Calculated properties

| formula | case | theory | remark | result |
|---|---|---|---|---|
| OH-terminated m-HfO2(001) (7.6 bridging OH nm⁻²) | N atom (in C4H12HfN2; bonded to 2 C and Hf, and to Hf of the surface) of the adsorbed product of the step O-H* + O-Hf(NMe2)3* → (O)2Hf(NMe2)2* + HNMe2 (earlier: Hf(NMe2)4 binds at O-H and loses NMe2 as HNMe2), surface concentration Γ = 0.95 nm⁻² | HSE06 ΔSCF on r2SCAN+rVV10 geometries | not checked against measurements; the product may have lower forms | core-level N 1s binding-energy shift (relative to N bonded to 2 C and Hf in gaseous Hf(NMe2)4) 0.14 eV |
| Cu(Me-amd) adsorbed on Cu(111) | Me-amd: N,N'-dimethylacetamidinate | RPBE//rev-vdW-DF2 | the same calculation in rev-vdW-DF2 missed its lab check on binding energies | harmonic free energy of adsorption at 10 Pa (200 °C) 0.08 eV; harmonic free energy of adsorption at 10 Pa (300 °C) 0.39 eV |